Crystal & Symmetry & Theory & Shear modulus of elasticity [GPa] & Young's modulus E [GPa] & Poisson's ratio & Density [g/cm³] & Bulk modulus −V(∂P/∂V) [GPa] & A$_{U}$ \\
\hline
Tm$_{2}$In & P6$_{3}$/mmc, hexagonal & r2SCAN & 32.7 & 83.3 & 0.27 & 9.40 & 61.3 & 0.58 \\
SrBi$_{7}$Ti$_{6}$O$_{24}$ & P1, triclinic & r2SCAN & 55.5 & 138 & 0.24 & 7.54 & 85.9 & 0.65 \\
YAlSi & P$\bar{6}$m2, hexagonal & r2SCAN & 63.5 & 154 & 0.21 & 3.97 & 84.9 & 0.26 \\
HfPdPtIn & F$\bar{4}$3m, cubic & r2SCAN & 36.5 & 102 & 0.40 & 14 & 174 & 4.2 \\
Fe$_{2}$Pd$_{7}$ & Fmmm, orthorhombic & r2SCAN & 60.4 & 163 & 0.35 & 10.9 & 179 & 1.3 \\
Sc3Mn2Co7 & R-3m & r2SCAN & 39.8 & 109 & 0.37 & 6.58 & 136 & 1.7 \\
CuAlCr4Te8 & F-43m & r2SCAN+rVV10 & 29.3 & 75.9 & 0.30 & 6.06 & 61.8 & 0.12 \\
Rh$_{2}$PtSn$_{2}$ & Cmc2$_{1}$, orthorhombic & r2SCAN & 30.0 & 84.8 & 0.41 & 12.4 & 156 & 4.7 \\
Cu2HfTe2Se & C2/m & r2SCAN & 23.9 & 60.7 & 0.27 & 7.31 & 41.7 & 0.50 \\
TiFeNiAl & F$\bar{4}$3m, cubic & r2SCAN & 99.3 & 248 & 0.25 & 6.29 & 166 & 0.25 \\
LaSi$_{5}$ & Immm, orthorhombic & r2SCAN & 48.2 & 121 & 0.26 & 4.13 & 78.5 & 0.26 \\
HfRhPd$_{2}$ & P4/mmm, tetragonal & r2SCAN & 96.0 & 250 & 0.30 & 13.2 & 209 & 0.35 \\